Computed values

## aqueous conversion of [Co(CO3)(H2O)4] (distorted octahedral, quartet, ligand bound by 2 O) to [Co(CO3)(H2O)5] (octahedral, quartet, ligand bound by 1 O), balanced by liquid water; ligand, in any protonation state: carbonate
ωB97M-V/SMD//B3LYP-D4 with no outer waters results
remark: not checked against measurements
standard Gibbs free energy change at 25 °C: 12.9 kJ mol⁻¹

## the aqueous conversion of [WO2F3(H2O)]⁻ (distorted octahedral, singlet) to [WO2F3]⁻ (trigonal bipyramidal, singlet), balanced by liquid water
ωB97M-V/SMD//B3LYP-D4 with no outer waters results
remark: not checked against measurements
standard Gibbs free energy change at 25 °C: 4.5 kJ mol⁻¹